Simulation summary

orthorhombic As1 Ba2 Mg1 Sb1 (space group Cmc2_1, no. 36); r2SCAN+rVV10; cv at 298 K: 0.243 kJ/(kg K)
monoclinic Au1 Na5 O4 (space group C2/m, no. 12); DFT-r2SCAN; cv at 298 K: 0.560 kJ/(kg K)
monoclinic Br2 Ce1 Se2 (space group C2/m, no. 12); r2SCAN+rVV10; cv at 298 K: 0.263 kJ/(kg K)
tetragonal Br5 Eu2 Rb1 (space group I4/mcm, no. 140); r2SCAN+rVV10; cv at 298 K: 0.249 kJ/(kg K)
triclinic C10H10CuN6O6 (space group P-1, no. 2); r2SCAN+rVV10; cv at 298 K: 0.929 kJ/(kg K)
monoclinic B1 Ca2 Cl1 O3 (space group P2_1/c, no. 14); DFT-r2SCAN; cv at 298 K: 0.730 kJ/(kg K)
Li2Ga2GeS6 (space group Fdd2); DFT-r2SCAN; cv at 298 K: 0.582 kJ/(kg K)
tetragonal potassium tetrafluoroargentate (space group I4/mcm, no. 140); DFT-r2SCAN; cv at 298 K: 0.580 kJ/(kg K)
rhombohedral Ag3 S8 Te1 Y3 (space group R-3m, no. 166); DFT-r2SCAN; cv at 298 K: 0.362 kJ/(kg K)
monoclinic B6 Ba3 H2 O13 (space group Pc, no. 7); DFT-r2SCAN; cv at 298 K: 0.481 kJ/(kg K)
triclinic As6 Ba2 Cu7 O24 (space group P-1, no. 2); DFT-r2SCAN; cv at 298 K: 0.469 kJ/(kg K)
triclinic Gd2 Mo1 O12 Se3 (space group P-1, no. 2); DFT-r2SCAN; cv at 298 K: 0.405 kJ/(kg K)
tetragonal barium tetrafluoridobromate(III) (space group I-4, no. 82); DFT-r2SCAN; cv at 298 K: 0.537 kJ/(kg K)
orthorhombic Ba1 Mg1 S3 Sr1 (space group Pnma, no. 62); r2SCAN+rVV10; cv at 298 K: 0.400 kJ/(kg K)
cubic B1 Mg1 O3 Rb1 (space group P2_13, no. 198); DFT-r2SCAN; cv at 298 K: 0.618 kJ/(kg K)
monoclinic I6 Te1 Tl2 (space group P2_1/c, no. 14); r2SCAN+rVV10; cv at 298 K: 0.171 kJ/(kg K)
Cs4CaMg3F12 (space group R-3m); DFT-r2SCAN; cv at 298 K: 0.504 kJ/(kg K)
monoclinic Sb1 Sc1 Se3 (space group P2_1/m, no. 11); r2SCAN+rVV10; cv at 298 K: 0.296 kJ/(kg K)
orthorhombic barium chlorate (space group Fdd2, no. 43); DFT-r2SCAN; cv at 298 K: 0.532 kJ/(kg K)
trigonal Ag1 Te2 Tm1 (space group P-3m1, no. 164); r2SCAN+rVV10; cv at 298 K: 0.184 kJ/(kg K)
triclinic Cl5 O4 Re2 (space group P1, no. 1); r2SCAN+rVV10; cv at 298 K: 0.367 kJ/(kg K)
orthorhombic La2 O5 Zr1 (space group Pnma, no. 62); DFT-r2SCAN; cv at 298 K: 0.367 kJ/(kg K)
Sb2O(SO4)2 (space group P41212); DFT-r2SCAN; cv at 298 K: 0.484 kJ/(kg K)
orthorhombic Ga1 Mg1 N1 O1 (space group Pca2_1, no. 29); DFT-r2SCAN; cv at 298 K: 0.577 kJ/(kg K)